| Compound | Symmetry | Case | Method | Remark | Result |
|---|---|---|---|---|---|
| In1 V3 | Pm-3n | at a pressure of 6 GPa | r2SCAN | - | density of states within about 0.2 eV of the Fermi level 1.751 states/eV per atom |
| LaScSe2 | R-3m | on the lattice of YScSe2 | AM05 | - | density of states within about 0.2 eV of the Fermi level 0.521 states/eV per atom; mean Fermi velocity 6.258 10⁵ m/s |
| Nb1 S2 Se2 W1 | R3m | - | HSE06 | - | density of states within about 0.2 eV of the Fermi level 0.374 states/eV per atom |
| Cu7 Ge1 | Fm-3m | sheared by +0.75% between the [110] and [001] axes | AM05 | - | density of states within about 0.2 eV of the Fermi level 0.263 states/eV per atom; energy relative to the unstrained cell 0.246 meV/atom; shear stress 0.898 GPa |
| Ag2 Hf1 | P4/nmm | at a pressure of 2.5 GPa | PBEsol | doubtful | density of states within about 0.2 eV of the Fermi level 0.358 states/eV per atom |
| Ru3 V2 Zn1 | P4/mmm | - | r2SCAN | - | density of states within about 0.2 eV of the Fermi level 0.610 states/eV per atom; Drude plasma energy (mean over directions) 3.427 eV; Drude plasma energy (in the basal plane) 4.112 eV; Drude plasma energy (along c) 1.195 eV; resistivity times mean free path, ρλ (mean over directions) 17.23 10⁻¹⁶ Ω m²; resistivity times mean free path, ρλ (in the basal plane) 11.86 10⁻¹⁶ Ω m² |
| Zr2SSe2Te | P3m1 | - | HSE06+D3(BJ) | - | density of states within about 0.2 eV of the Fermi level 0.110 states/eV per atom |
| Pt1 W5 | Cmmm | - | PBEsol | - | density of states within about 0.2 eV of the Fermi level 0.873 states/eV per atom; shear modulus (Hill average) 85.26 GPa; Young's modulus (Hill average) 234.7 GPa; Poisson's ratio (Hill average) 0.376; longitudinal speed of sound in a polycrystal 4.663 km/s; transverse speed of sound in a polycrystal 2.077 km/s |
| Mn1 Nb3 | Cmmm | - | r2SCAN+rVV10 | - | density of states within about 0.2 eV of the Fermi level 0.940 states/eV per atom; mean Fermi velocity 4.170 10⁵ m/s |
| ordered Hf0.5Ti0.5SeTe | P2/m | -2% uniaxial strain parallel to [010] | HSE06+D3(BJ) | - | density of states within about 0.2 eV of the Fermi level 0.171 states/eV per atom; energy relative to the unstrained cell 2.763 meV/atom; uniaxial stress, positive in tension -1.102 GPa |
| ScMo5 | C2/m | at 3 GPa | r2SCAN | - | density of states within about 0.2 eV of the Fermi level 0.644 states/eV per atom |
| BaCuNiGa | R3m | - | GAM | - | density of states within about 0.2 eV of the Fermi level 0.765 states/eV per atom; mean Fermi velocity 3.988 10⁵ m/s |
| Ag3 In1 Sr2 | Cm | at a pressure of 2 GPa | HSE06 | - | density of states within about 0.2 eV of the Fermi level 0.480 states/eV per atom |
| Hf1 N3 V1 Zr1 | P3m1 | - | mBEEF | not the ground state; doubtful | density of states within about 0.2 eV of the Fermi level 0.494 states/eV per atom |
| Co1 Ni2 Y3 | P4/mmm | - | BEEF-vdW | - | density of states within about 0.2 eV of the Fermi level 0.619 states/eV per atom; spin polarisation near the Fermi level 3.30 %; largest spin moment on one atom 0.871 μB |
| In1 Pt1 Zn1 Zr1 | F-43m | - | r2SCAN-L | - | density of states within about 0.2 eV of the Fermi level 0.407 states/eV per atom; mean Fermi velocity 5.683 10⁵ m/s |